| Formula | Space group | System | Functional | Remark | Result |
|---|---|---|---|---|---|
| Ir8Al | I4/mmm, #139 | - | r²SCAN | - | lattice constant a 8.150 angstrom; cell parameter along the c axis 3.863 angstrom; theoretical density 20.25 g/cm^3; average distance from each atom to its closest neighbor 2.692 angstrom; minimum distance between any two atoms 2.689 angstrom |
| BaAlP2O8 | P-3m1 | - | optB88-vdW | - | D(E) averaged from about 0.4 eV below to about 0.4 eV above E_F 0.510 states/eV per atom |
| ordered In0.125Ga0.875P0.25As0.75 | Cm, #8 | bismuth-on-arsenic substitution (Bi_{As}) (site 3 of 6), site fraction 1/12 | r²SCAN | - | substitutional energy 1.29 eV |
| (1 0 1)-oriented CaCu4Zn2 surface | I4/mmm, #139 | film thickness 3.9 Å | HSE | doubtful: the k-mesh, or the interpolation on it, may be too coarse | D(E) averaged from about 0.2 eV below to about 0.2 eV above E_F 0.270 states/eV per atom |
| GaAlInN3 | Cc, #9 | - | evGW@r2SCAN | - | onset energy of strong light absorption (abs. coeff. 10/μm) 3.876 eV; reflectivity R(λ = 589 nm) 15.55 %; refractive index n (λ = 589 nm) 2.303; optical constant k at λ = 589 nm 0.000; refractive index n (λ = 193 nm) 2.758; optical constant k at λ = 193 nm 0.718 |
| (1 0 0)-oriented Hf2TiCrN4 surface | I-4m2, #119 | film thickness 6.6 Å | PBEsol+DMFT | - | maximum long-time d-shell magnetic moment in the paramagnetic phase 3.929 μ_B; largest instantaneous d-shell moment m_inst 4.057 μ_B |
| ordered Cd0.8Zn0.2S0.8Se0.2 | R3m, #160 | - | r2SCAN+D4 | - | electron effective mass 0.15 m_e |
| barium triselenide | P2_12_12, #18 | bromine-on-selenium substitution (Br_{Se}) (site 2 of 3), site fraction 1/24 | r²SCAN | - | lattice constant a 8.719 angstrom; unit cell dimension b 10.80 angstrom; cell parameter along the c axis 5.304 angstrom; mean distance between the dopant and the closest atom 3.203 angstrom; relative change in volume per atom 0.879 % |
| La3Y5S8 | R-3m, #166 | phosphorus-on-sulfur substitution (P_{S}) (next to 2 La and 4 Y), site fraction 1/16 | DFT-LDA | - | D(E) averaged from about 0.4 eV below to about 0.4 eV above E_F 0.440 states/eV per atom |
| LaFe | R-3m, #166 | - | MACE-MPA-0 (machine-learned potential) | without LO-TO splitting | maximum zone-center phonon frequency (no LO-TO splitting) 179 cm⁻¹ |
| Sn3Ge4Si5 | P1, #1 | neutral germanium vacancy (V_{Ge}) (site 4 of 4), 24-atom simulation cell | r²SCAN | - | average nearest-neighbor outward relaxation at the defect site -0.591 angstrom; maximum displacement of a host atom from its unrelaxed position 2.155 angstrom |
| PtSeTe | P-3m1 | neutral Te-on-Se antisite (site 1 of 2), 36-atom cell, from the pure elements | N12 | doubtful: it includes the strain energy of another functional's geometry | defect formation enthalpy ΔH_f -0.03 eV |